Calculated properties

An O atom (bonded to 3 In; 3.76 Å from the defect) at interstitial H (charge +1; as a hydroxyl; nearest metals In at 2.5 Å, In at 2.5 Å, In at 2.8 Å, In at 3.0 Å and In at 3.1 Å) in amorphous InGaO_x (In/Ga = 2/1) was studied in LAK on r2SCAN geometries (remark: such values missed their lab check; a learned potential made the glass), where its oxygen-17 quadrupolar coupling C_Q equals 5.25 MHz.
Within DFT-HSE06, Pd on Zr's site in monoclinic ZrO2 in P21/c (charge +2, spin 1, about C1 symmetry, nucleus: O with 3 Zr at 2.06 to 2.14 Å, 4.75 Å from the atom with the most spin) (remark: a lower, rearranged state exists) is found to have a smallest-magnitude principal value of the ¹⁷O hyperfine tensor of 0.95 MHz, a ¹⁷O A-tensor eigenvalue of intermediate magnitude of 1.19 MHz, a largest-magnitude principal value of the ¹⁷O hyperfine tensor of -15.4 MHz and a core spin-polarisation contribution to A_iso(¹⁷O) of 4.65 MHz.
Fluorine incorporated on the nitrogen sublattice paired with magnesium incorporated on the gallium sublattice (F_N–Mg_Ga) in wurtzite gallium(III) nitride (in its lowest form at each charge) was studied in DFT-HSE06 (remark: not checked against measurements), where its (+1/-1) charge transition level above the VBM at -1.5% hydrostatic volume change equals 3.067 eV, its (+1/-1) charge transition level above the VBM at +1.5% hydrostatic volume change equals 3.064 eV, its thermodynamic transition level ε(+1/-1) relative to the valence band maximum under -2% biaxial strain in the (001) plane equals 2.902 eV, its Fermi level above E_V at which the stable charge state changes between +1 and -1, for the lowest-energy defect orientation at -1% strain under uniaxial stress along [100] equals 2.974 eV and its Fermi level above E_V at which the stable charge state changes between +1 and -1, for the lowest-energy defect orientation at +1% strain under uniaxial stress along [100] equals 3.038 eV.
CH3CHCH2(ads) → CH3CCH2(ads) + H(ads) on Al/Cu-terminated θ-CuAl2(101) was studied in RPBE//rev-vdW-DF2 (remark: not checked against measurements), where its ΔE_r (each adsorbed species calculated separately) equals -0.10 eV.
The reaction Ga-O + H2S → Ga-SH + H-O of one molecule with one Ga-O bond in Ga2O3 glass (at one 1.91 Å bond picked for a low transition state, with the attacked Ga bonded to 5 O, and the leaving O to 3 Ga at angles of 120° and 121° to the bond, at the transition state) was studied in r2SCAN+rVV10 (remark: a learned potential made the glass; other bonds change too; the attacked bond doesn't fully break), where its Bader charge on the attacked Ga atom equals 1.92 e, its QTAIM charge of the leaving O atom equals -1.29 e, its net Bader charge on the reacting molecule's S equals -0.50 e and its Bader effective charge of the H atom that undergoes transfer equals 0.57 e.
the reaction SiH3N(CH3)2* → SiH2N(CH3)2* + H* on Si-terminated tetragonal WSi2(112) precovered with 4.0 N(CH3)2 per nm² (1.24 nm² cell) was studied in rev-vdW-DF2 (remark: this method missed its lab check on clean surfaces' barriers; it binds differently on the clean surface), where its coverage-induced shift of the transition-state energy from its clean-surface value, both relative to the gas phase equals 1.89 eV.
Nitrogen incorporated on the oxygen sublattice paired with interstitial copper (N_O–Cu_i) in monoclinic hafnia (charge -1, spin 1/2, on the O site with 4 Hf at a mean 2.20 Å, about C1 symmetry, nucleus: Hf with 7 O at 2.07 to 2.29 Å and 1 Cu at 2.68 Å, 2.68 Å from the atom with the most spin) was studied in DFT-HSE06 (remark: this charge is never the stable one), where its atomic spin population (Voronoi partitioning) equals 0.167 electrons, its l = 0 projected spin population in the atom's PAW sphere equals 0.002 electrons, its integrated p spin density inside the atomic PAW sphere equals 0.004 electrons and its d-projected spin magnetization within the atom's PAW sphere equals 0.140 electrons.
Within ωB97M-V//ωB97X-D3(BJ), the reactant complex of the gas-phase ligand exchange SiH3I + AlH3 → SiH4 + AlH2I (singlet) (remark: not checked against measurements) is found to have a ΔH(298 K) relative to separated reactants of -32.7 kJ mol⁻¹.